Relaxed structures from a DFT study of the reaction WCl5 → WCl4* + Cl* (dissociative adsorption) on bare Re(0001)

They can include metastable forms and reference structures, such as a clean host or a free molecule. Learned potentials proposed many of the starting structures, and made any amorphous part.

A slab (Cl5Re64W), relaxed in r2SCAN+rVV10 with the first 32 atoms held:
70
Lattice="11.006 0 0 -5.503 9.5315 0 0 0 27.5" pbc="T T F"
Re 0 1.589 6
Re 2.752 1.589 6
Re 5.503 1.589 6
Re 8.255 1.589 6
Re -1.376 3.971 6
Re 1.376 3.971 6
Re 4.127 3.971 6
Re 6.879 3.971 6
Re -2.752 6.354 6
Re 0 6.354 6
Re 2.752 6.354 6
Re 5.503 6.354 6
Re -4.127 8.737 6
Re -1.376 8.737 6
Re 1.376 8.737 6
Re 4.127 8.737 6
Re 1.376 0.794 8.226
Re 4.127 0.794 8.226
Re 6.879 0.794 8.226
Re 9.63 0.794 8.226
Re 0 3.177 8.226
Re 2.752 3.177 8.226
Re 5.503 3.177 8.226
Re 8.255 3.177 8.226
Re -1.376 5.56 8.226
Re 1.376 5.56 8.226
Re 4.127 5.56 8.226
Re 6.879 5.56 8.226
Re -2.752 7.943 8.226
Re 0 7.943 8.226
Re 2.752 7.943 8.226
Re 5.503 7.943 8.226
Re 0.013 1.578 10.529
Re 8.254 1.588 10.501
Re -1.372 3.965 10.522
Re 1.373 3.974 10.514
Re 4.122 3.971 10.5
Re 6.876 3.966 10.512
Re -2.746 6.308 10.479
Re -0.008 6.357 10.537
Re 2.747 6.351 10.507
Re 5.495 6.364 10.521
Re 1.376 8.739 10.501
Re 4.108 8.736 10.499
Re -4.16 8.763 10.524
Re 2.755 1.575 10.565
Re 5.506 1.592 10.562
Re -1.36 8.759 10.554
Re -2.783 7.918 12.49
Re 6.92 0.777 12.621
Re 9.628 0.791 12.569
Re -0.005 3.193 12.594
Re 2.751 3.191 12.586
Re 5.513 3.249 12.626
Re 8.284 3.199 12.586
Re 4.108 5.542 12.585
Re 1.407 5.55 12.592
Re 6.864 5.565 12.601
Re 2.744 7.94 12.581
Re 5.464 7.906 12.642
Re 1.366 0.835 12.749
Re -1.36 5.585 12.654
Re 0.002 7.894 12.653
Re 4.108 0.805 12.855
Cl 5.695 1.751 14.542
W -2.583 9.14 14.717
Cl 6.654 7.218 14.795
Cl -1.029 7.101 14.866
Cl 1.115 1.053 15.244
Cl 3.958 0.127 16.714

A slab (Cl5Re64W, net moment 0.9 μB), relaxed in r2SCAN+rVV10 with the first 32 atoms held:
70
Lattice="11.006 0 0 -5.503 9.5315 0 0 0 27.5" pbc="T T F"
Re 0 1.589 6
Re 2.752 1.589 6
Re 5.503 1.589 6
Re 8.255 1.589 6
Re -1.376 3.971 6
Re 1.376 3.971 6
Re 4.127 3.971 6
Re 6.879 3.971 6
Re -2.752 6.354 6
Re 0 6.354 6
Re 2.752 6.354 6
Re 5.503 6.354 6
Re -4.127 8.737 6
Re -1.376 8.737 6
Re 1.376 8.737 6
Re 4.127 8.737 6
Re 1.376 0.794 8.226
Re 4.127 0.794 8.226
Re 6.879 0.794 8.226
Re 9.63 0.794 8.226
Re 0 3.177 8.226
Re 2.752 3.177 8.226
Re 5.503 3.177 8.226
Re 8.255 3.177 8.226
Re -1.376 5.56 8.226
Re 1.376 5.56 8.226
Re 4.127 5.56 8.226
Re 6.879 5.56 8.226
Re -2.752 7.943 8.226
Re 0 7.943 8.226
Re 2.752 7.943 8.226
Re 5.503 7.943 8.226
Re -0.01 1.586 10.509
Re 2.744 1.611 10.55
Re 5.513 1.59 10.543
Re 8.256 1.58 10.515
Re -1.373 3.971 10.5
Re 1.383 3.964 10.531
Re 4.118 3.957 10.541
Re 6.877 3.963 10.507
Re -2.753 6.351 10.515
Re 0 6.352 10.508
Re 2.751 6.358 10.51
Re 5.503 6.356 10.51
Re -4.128 8.742 10.529
Re -1.372 8.726 10.497
Re 4.128 8.734 10.524
Re 1.38 8.753 10.52
Re 1.354 0.775 12.618
Re 4.07 0.769 12.646
Re 9.63 0.786 12.596
Re -0.006 3.169 12.586
Re 8.263 3.166 12.57
Re -1.367 5.553 12.61
Re 1.366 5.571 12.588
Re 4.118 5.596 12.577
Re 6.893 5.575 12.577
Re -2.742 7.937 12.601
Re 0.011 7.931 12.574
Re 2.749 7.942 12.596
Re 5.491 7.935 12.601
Re 6.875 0.776 12.69
Re 2.724 3.227 12.732
Re 5.505 3.246 12.708
Cl 2.834 0.084 14.776
W 4.512 2.034 14.866
Cl 6.539 0.64 15.121
Cl 5.914 3.964 15.076
Cl 2.554 3.387 15.173
Cl 4.46 1.745 17.211

A slab (Cl5Re64W, net moment 1.1 μB), relaxed in r2SCAN+rVV10 with the first 32 atoms held:
70
Lattice="11.006 0 0 -5.503 9.5315 0 0 0 27.5" pbc="T T F"
Re 0 1.589 6
Re 2.752 1.589 6
Re 5.503 1.589 6
Re 8.255 1.589 6
Re -1.376 3.971 6
Re 1.376 3.971 6
Re 4.127 3.971 6
Re 6.879 3.971 6
Re -2.752 6.354 6
Re 0 6.354 6
Re 2.752 6.354 6
Re 5.503 6.354 6
Re -4.127 8.737 6
Re -1.376 8.737 6
Re 1.376 8.737 6
Re 4.127 8.737 6
Re 1.376 0.794 8.226
Re 4.127 0.794 8.226
Re 6.879 0.794 8.226
Re 9.63 0.794 8.226
Re 0 3.177 8.226
Re 2.752 3.177 8.226
Re 5.503 3.177 8.226
Re 8.255 3.177 8.226
Re -1.376 5.56 8.226
Re 1.376 5.56 8.226
Re 4.127 5.56 8.226
Re 6.879 5.56 8.226
Re -2.752 7.943 8.226
Re 0 7.943 8.226
Re 2.752 7.943 8.226
Re 5.503 7.943 8.226
Re 0 1.589 10.493
Re 2.764 1.578 10.529
Re 8.242 1.578 10.53
Re -1.378 3.966 10.52
Re 1.378 3.966 10.52
Re 4.126 3.975 10.511
Re 6.88 3.975 10.512
Re 0 6.305 10.485
Re -2.751 6.367 10.534
Re 2.751 6.366 10.533
Re 5.503 6.351 10.514
Re -4.142 8.737 10.502
Re 4.142 8.736 10.502
Re -1.391 8.754 10.543
Re 1.392 8.754 10.543
Re 5.503 1.58 10.553
Re 0.002 7.941 12.523
Re 1.371 0.786 12.576
Re 9.635 0.787 12.577
Re 0 3.187 12.606
Re 2.737 3.199 12.584
Re 5.503 3.2 12.585
Re 8.269 3.198 12.585
Re 4.145 5.548 12.595
Re 6.861 5.547 12.595
Re -1.386 5.583 12.634
Re 1.385 5.582 12.633
Re 5.503 7.934 12.589
Re -2.767 7.911 12.652
Re 2.768 7.911 12.652
Re 4.115 0.848 12.754
Re 6.89 0.847 12.755
W -0.013 9.043 14.849
Cl -1.775 7.18 14.853
Cl 1.758 7.188 14.851
Cl 3.783 1.131 15.184
Cl 7.203 1.122 15.187
Cl -0.014 8.592 17.162

A slab (Cl5Re64W, net moment 1 μB), relaxed in r2SCAN+rVV10 with the first 32 atoms held:
70
Lattice="11.006 0 0 -5.503 9.5315 0 0 0 27.5" pbc="T T F"
Re 0 1.589 6
Re 2.752 1.589 6
Re 5.503 1.589 6
Re 8.254 1.589 6
Re -1.376 3.971 6
Re 1.376 3.971 6
Re 4.127 3.971 6
Re 6.879 3.971 6
Re -2.752 6.354 6
Re 0 6.354 6
Re 2.752 6.354 6
Re 5.503 6.354 6
Re -4.127 8.737 6
Re -1.376 8.737 6
Re 1.376 8.737 6
Re 4.127 8.737 6
Re 1.376 0.794 8.226
Re 4.127 0.794 8.226
Re 6.879 0.794 8.226
Re 9.63 0.794 8.226
Re 0 3.177 8.226
Re 2.752 3.177 8.226
Re 5.503 3.177 8.226
Re 8.254 3.177 8.226
Re -1.376 5.56 8.226
Re 1.376 5.56 8.226
Re 4.127 5.56 8.226
Re 6.879 5.56 8.226
Re -2.752 7.943 8.226
Re 0 7.943 8.226
Re 2.752 7.943 8.226
Re 5.503 7.943 8.226
Re 0.003 1.579 10.522
Re 2.746 1.589 10.549
Re 5.504 1.619 10.517
Re 8.259 1.587 10.51
Re -1.378 3.969 10.504
Re 1.379 3.962 10.507
Re 4.138 3.961 10.543
Re 6.872 3.967 10.532
Re -2.755 6.353 10.512
Re 0.004 6.35 10.517
Re 2.755 6.356 10.515
Re 5.501 6.356 10.514
Re -4.125 8.746 10.525
Re -1.377 8.713 10.512
Re 1.376 8.737 10.515
Re 4.126 8.738 10.521
Re 4.153 0.782 12.627
Re 6.903 0.789 12.577
Re 9.622 0.788 12.596
Re -0.006 3.185 12.576
Re 8.263 3.175 12.597
Re -1.389 5.539 12.605
Re 1.353 5.586 12.57
Re 4.144 5.59 12.593
Re 6.885 5.56 12.59
Re -2.769 7.931 12.612
Re 0.034 7.933 12.628
Re 2.752 7.944 12.6
Re 5.51 7.942 12.594
Re 1.347 0.806 12.685
Re 5.534 3.169 12.722
Re 2.741 3.272 12.702
Cl -1.314 8.781 14.659
W 3.532 1.875 14.854
Cl 1.326 0.891 15.144
Cl 2.587 4.052 15.08
Cl 5.7 2.942 15.165
Cl 3.696 1.488 17.178

A slab (Cl5Re64W, net moment 0.3 μB), relaxed in r2SCAN+rVV10 with the first 32 atoms held:
70
Lattice="11.006 0 0 -5.503 9.5315 0 0 0 27.5" pbc="T T F"
Re 0 1.589 6
Re 2.752 1.589 6
Re 5.503 1.589 6
Re 8.255 1.589 6
Re -1.376 3.971 6
Re 1.376 3.971 6
Re 4.127 3.971 6
Re 6.879 3.971 6
Re -2.752 6.354 6
Re 0 6.354 6
Re 2.752 6.354 6
Re 5.503 6.354 6
Re -4.127 8.737 6
Re -1.376 8.737 6
Re 1.376 8.737 6
Re 4.127 8.737 6
Re 1.376 0.794 8.226
Re 4.127 0.794 8.226
Re 6.879 0.794 8.226
Re 9.63 0.794 8.226
Re 0 3.177 8.226
Re 2.752 3.177 8.226
Re 5.503 3.177 8.226
Re 8.255 3.177 8.226
Re -1.376 5.56 8.226
Re 1.376 5.56 8.226
Re 4.127 5.56 8.226
Re 6.879 5.56 8.226
Re -2.752 7.943 8.226
Re 0 7.943 8.226
Re 2.752 7.943 8.226
Re 5.503 7.943 8.226
Re 0.002 1.594 10.511
Re 2.742 1.594 10.548
Re 5.515 1.581 10.513
Re 8.246 1.589 10.513
Re -1.379 3.969 10.511
Re 1.377 3.981 10.53
Re 4.126 3.967 10.508
Re 6.88 3.972 10.524
Re 0.019 6.342 10.528
Re 5.507 6.348 10.508
Re -2.754 6.354 10.52
Re 2.729 6.351 10.532
Re -4.128 8.732 10.524
Re -1.374 8.747 10.483
Re 1.383 8.742 10.549
Re 4.126 8.74 10.486
Re 4.132 0.797 12.578
Re 9.645 0.806 12.557
Re -0.022 3.19 12.591
Re 2.76 3.209 12.633
Re 5.525 3.182 12.591
Re 8.251 3.163 12.604
Re -1.396 5.528 12.58
Re 4.148 5.52 12.562
Re 6.867 5.565 12.61
Re -2.755 7.925 12.598
Re 5.522 7.948 12.581
Re 1.34 0.786 12.664
Re 6.866 0.81 12.678
Re 1.379 5.534 12.696
Re -0.085 7.927 12.679
Re 2.841 7.919 12.705
Cl 2.754 1.606 14.577
W 1.344 7.845 14.711
Cl -1.113 7.728 15.044
Cl 3.761 7.918 15.096
Cl 6.78 0.606 15.305
Cl 1.39 5.55 15.3

A slab (Cl5Re64W, net moment 0.4 μB), relaxed in r2SCAN+rVV10 with the first 32 atoms held:
70
Lattice="11.006 0 0 -5.503 9.5315 0 0 0 27.5" pbc="T T F"
Re 0 1.589 6
Re 2.752 1.589 6
Re 5.503 1.589 6
Re 8.254 1.589 6
Re -1.376 3.971 6
Re 1.376 3.971 6
Re 4.127 3.971 6
Re 6.879 3.971 6
Re -2.752 6.354 6
Re 0 6.354 6
Re 2.752 6.354 6
Re 5.503 6.354 6
Re -4.127 8.737 6
Re -1.376 8.737 6
Re 1.376 8.737 6
Re 4.127 8.737 6
Re 1.376 0.794 8.226
Re 4.127 0.794 8.226
Re 6.879 0.794 8.226
Re 9.63 0.794 8.226
Re 0 3.177 8.226
Re 2.752 3.177 8.226
Re 5.503 3.177 8.226
Re 8.254 3.177 8.226
Re -1.376 5.56 8.226
Re 1.376 5.56 8.226
Re 4.127 5.56 8.226
Re 6.879 5.56 8.226
Re -2.752 7.943 8.226
Re 0 7.943 8.226
Re 2.752 7.943 8.226
Re 5.503 7.943 8.226
Re -0.009 1.58 10.51
Re 5.505 1.607 10.541
Re -1.366 3.976 10.485
Re 1.384 3.97 10.511
Re 4.13 3.967 10.537
Re 6.856 3.954 10.522
Re -2.75 6.356 10.519
Re -0.007 6.359 10.516
Re 2.755 6.354 10.507
Re 5.505 6.357 10.503
Re -4.128 8.737 10.521
Re -1.381 8.739 10.514
Re 1.383 8.739 10.495
Re 4.126 8.745 10.518
Re 2.744 1.589 10.553
Re 8.256 1.585 10.553
Re 1.336 0.77 12.632
Re 4.121 0.776 12.602
Re -0.003 3.194 12.551
Re 2.751 3.216 12.645
Re -1.371 5.569 12.618
Re 1.388 5.551 12.6
Re 4.123 5.561 12.59
Re 6.845 5.6 12.573
Re -2.752 7.923 12.602
Re -0.01 7.925 12.574
Re 2.755 7.927 12.573
Re 5.505 7.947 12.588
Re 6.812 0.737 12.719
Re 9.657 0.787 12.672
Re 5.51 3.201 12.702
Re 8.275 3.259 12.675
Cl 2.699 1.566 14.564
W 7.594 2.044 14.725
Cl -2.149 4.168 15.025
Cl 0.894 9.493 15.128
Cl 9.59 0.905 15.292
Cl 5.634 3.239 15.316
